compound & space group & method & result \\
\hline
Sr2Pd6AlP & R-3m & r²SCAN & imaginary part of the interband dielectric function at 3 eV 11; imaginary part of the interband dielectric function at 5 eV 4.8 \\
TaMnGaC & P6$_{3}$mc & r²SCAN & imaginary part of the interband dielectric function at 0.5 eV 54; imaginary part of the interband dielectric function at 0.75 eV 46; imaginary part of the interband dielectric function at 1 eV 28; imaginary part of the interband dielectric function at 1.25 eV 28; imaginary part of the interband dielectric function at 1.5 eV 23; imaginary part of the interband dielectric function at 2 eV 21 \\
VRh$_{6}$Sn & P4/mmm & r²SCAN & imaginary part of the interband dielectric function at 3 eV 18; imaginary part of the interband dielectric function at 5 eV 6.1 \\
YTa2N4 & Cmcm & r²SCAN & imaginary part of the interband dielectric function at 3 eV 6.6; imaginary part of the interband dielectric function at 5 eV 9.0 \\
SrNi4C2 & Cmmm & r²SCAN & imaginary part of the interband dielectric function at 0.5 eV 38; imaginary part of the interband dielectric function at 0.75 eV 43; imaginary part of the interband dielectric function at 1 eV 41; imaginary part of the interband dielectric function at 1.25 eV 29; imaginary part of the interband dielectric function at 1.5 eV 18; imaginary part of the interband dielectric function at 2 eV 13 \\
TaMn$_{2}$Ga$_{5}$ & I4/mmm & r²SCAN & imaginary part of the interband dielectric function at 3 eV 18; imaginary part of the interband dielectric function at 5 eV 15 \\
Ca$_{2}$Pd$_{12}$Si$_{7}$ & P$\bar{3}$ & r²SCAN & imaginary part of the interband dielectric function at 0.5 eV 68; imaginary part of the interband dielectric function at 0.75 eV 58; imaginary part of the interband dielectric function at 1 eV 47; imaginary part of the interband dielectric function at 1.25 eV 35; imaginary part of the interband dielectric function at 1.5 eV 23; imaginary part of the interband dielectric function at 2 eV 16 \\
La$_{2}$CuAu$_{3}$Si$_{4}$ & P$\bar{4}$m2 & r²SCAN & imaginary part of the interband dielectric function at 3 eV 14; imaginary part of the interband dielectric function at 5 eV 7.1 \\
MgNi$_{4}$Cu & F$\bar{4}$3m & r²SCAN & imaginary part of the interband dielectric function at 3 eV 12; imaginary part of the interband dielectric function at 5 eV 7.6 \\
Fe3Rh4Ge & P4/mmm & r²SCAN & imaginary part of the interband dielectric function at 3 eV 19; imaginary part of the interband dielectric function at 5 eV 7.6 \\
Li$_{2}$Mg$_{8}$Ni & C2/m & r²SCAN & imaginary part of the interband dielectric function at 0.5 eV 55; imaginary part of the interband dielectric function at 0.75 eV 27; imaginary part of the interband dielectric function at 1 eV 20; imaginary part of the interband dielectric function at 1.25 eV 28; imaginary part of the interband dielectric function at 1.5 eV 43; imaginary part of the interband dielectric function at 2 eV 23 \\
Sr$_{3}$Ir$_{4}$Ga$_{2}$ & C2/m & r²SCAN & imaginary part of the interband dielectric function at 0.5 eV 45; imaginary part of the interband dielectric function at 0.75 eV 35; imaginary part of the interband dielectric function at 1 eV 26; imaginary part of the interband dielectric function at 1.25 eV 15; imaginary part of the interband dielectric function at 1.5 eV 14; imaginary part of the interband dielectric function at 2 eV 14 \\
TiNbMnRh & P4mm & r²SCAN & imaginary part of the interband dielectric function at 0.5 eV 65; imaginary part of the interband dielectric function at 0.75 eV 47; imaginary part of the interband dielectric function at 1 eV 55; imaginary part of the interband dielectric function at 1.25 eV 47; imaginary part of the interband dielectric function at 1.5 eV 33; imaginary part of the interband dielectric function at 2 eV 29 \\
Nb6C3N & R3 & r²SCAN & imaginary part of the interband dielectric function at 0.5 eV 36; imaginary part of the interband dielectric function at 0.75 eV 33; imaginary part of the interband dielectric function at 1 eV 40; imaginary part of the interband dielectric function at 1.25 eV 35; imaginary part of the interband dielectric function at 1.5 eV 30; imaginary part of the interband dielectric function at 2 eV 26 \\
SrRu$_{2}$Sn$_{2}$B & P4/mmm & r²SCAN & imaginary part of the interband dielectric function at 0.5 eV 10; imaginary part of the interband dielectric function at 0.75 eV 13; imaginary part of the interband dielectric function at 1 eV 30; imaginary part of the interband dielectric function at 1.25 eV 18; imaginary part of the interband dielectric function at 1.5 eV 15; imaginary part of the interband dielectric function at 2 eV 13 \\
V$_{4}$SnGeN$_{2}$ & P$\bar{6}$m2 & r²SCAN & imaginary part of the interband dielectric function at 3 eV 14; imaginary part of the interband dielectric function at 5 eV 10 \\
Hf$_{5}$PdSb$_{3}$ & P6$_{3}$/mcm & r²SCAN & imaginary part of the interband dielectric function at 3 eV 13; imaginary part of the interband dielectric function at 5 eV 12 \\
BaZr$_{2}$As$_{2}$O & P4/mmm & r²SCAN & imaginary part of the interband dielectric function at 0.5 eV 6.9; imaginary part of the interband dielectric function at 0.75 eV 6.4; imaginary part of the interband dielectric function at 1 eV 5.9; imaginary part of the interband dielectric function at 1.25 eV 5.7; imaginary part of the interband dielectric function at 1.5 eV 6.9; imaginary part of the interband dielectric function at 2 eV 6.1 \\
YPd$_{2}$Au$_{4}$ & I4/mmm & r²SCAN & imaginary part of the interband dielectric function at 0.5 eV 50; imaginary part of the interband dielectric function at 0.75 eV 60; imaginary part of the interband dielectric function at 1 eV 55; imaginary part of the interband dielectric function at 1.25 eV 37; imaginary part of the interband dielectric function at 1.5 eV 25; imaginary part of the interband dielectric function at 2 eV 13 \\
Ba$_{2}$Ni$_{3}$As$_{4}$ & Fmmm & r²SCAN & imaginary part of the interband dielectric function at 3 eV 11; imaginary part of the interband dielectric function at 5 eV 8.6 \\
LaPd2Si2 & I4/mmm & r²SCAN & imaginary part of the interband dielectric function at 3 eV 7.7; imaginary part of the interband dielectric function at 5 eV 8.5 \\
LaRh4Cu & P-6m2 & r²SCAN & imaginary part of the interband dielectric function at 0.5 eV 118; imaginary part of the interband dielectric function at 0.75 eV 56; imaginary part of the interband dielectric function at 1 eV 47; imaginary part of the interband dielectric function at 1.25 eV 39; imaginary part of the interband dielectric function at 1.5 eV 34; imaginary part of the interband dielectric function at 2 eV 27 \\
Cu$_{2}$MgAlS$_{4}$ & I$\bar{4}$2m & r²SCAN & imaginary part of the interband dielectric function at 3 eV 0.17; imaginary part of the interband dielectric function at 5 eV 5.5 \\
Ca$_{2}$Ag$_{2}$In$_{3}$ & C2/m & r²SCAN & imaginary part of the interband dielectric function at 0.5 eV 82; imaginary part of the interband dielectric function at 0.75 eV 53; imaginary part of the interband dielectric function at 1 eV 35; imaginary part of the interband dielectric function at 1.25 eV 28; imaginary part of the interband dielectric function at 1.5 eV 25; imaginary part of the interband dielectric function at 2 eV 17 \\
Sr2Al7Sn & P-4m2 & r²SCAN & imaginary part of the interband dielectric function at 0.5 eV 25; imaginary part of the interband dielectric function at 0.75 eV 22; imaginary part of the interband dielectric function at 1 eV 20; imaginary part of the interband dielectric function at 1.25 eV 21; imaginary part of the interband dielectric function at 1.5 eV 26; imaginary part of the interband dielectric function at 2 eV 32 \\
MgRuZn$_{6}$ & C2/m & r²SCAN & imaginary part of the interband dielectric function at 0.5 eV 25; imaginary part of the interband dielectric function at 0.75 eV 22; imaginary part of the interband dielectric function at 1 eV 27; imaginary part of the interband dielectric function at 1.25 eV 34; imaginary part of the interband dielectric function at 1.5 eV 30; imaginary part of the interband dielectric function at 2 eV 29 \\
YSc4Mg2 & Cmmm & r²SCAN & imaginary part of the interband dielectric function at 3 eV 8.8; imaginary part of the interband dielectric function at 5 eV 5.4 \\
ScMgCu2 & Fm-3m & r²SCAN & imaginary part of the interband dielectric function at 0.5 eV 108; imaginary part of the interband dielectric function at 0.75 eV 40; imaginary part of the interband dielectric function at 1 eV 17; imaginary part of the interband dielectric function at 1.25 eV 10; imaginary part of the interband dielectric function at 1.5 eV 8.0; imaginary part of the interband dielectric function at 2 eV 4.8 \\
CaHf$_{2}$ZrN$_{4}$ & Imma & r²SCAN & imaginary part of the interband dielectric function at 3 eV 1.7; imaginary part of the interband dielectric function at 5 eV 4.5 \\
YZr$_{2}$ & Cmcm & r²SCAN & imaginary part of the interband dielectric function at 0.5 eV 63; imaginary part of the interband dielectric function at 0.75 eV 53; imaginary part of the interband dielectric function at 1 eV 46; imaginary part of the interband dielectric function at 1.25 eV 33; imaginary part of the interband dielectric function at 1.5 eV 29; imaginary part of the interband dielectric function at 2 eV 27 \\
Sc$_{2}$RuZn$_{3}$ & P6$_{3}$/mmc & r²SCAN & imaginary part of the interband dielectric function at 0.5 eV 77; imaginary part of the interband dielectric function at 0.75 eV 45; imaginary part of the interband dielectric function at 1 eV 31; imaginary part of the interband dielectric function at 1.25 eV 25; imaginary part of the interband dielectric function at 1.5 eV 21; imaginary part of the interband dielectric function at 2 eV 22 \\
Mg5Pt6In & Immm & r²SCAN & imaginary part of the interband dielectric function at 3 eV 11; imaginary part of the interband dielectric function at 5 eV 5.4 \\